DFT results

- Zr3Te4 (P6_3/m), species: As: r²SCAN+rVV10 energy given off on taking up solid As 1.67 eV per As atom, first-step mass gain due to As uptake 6.4 %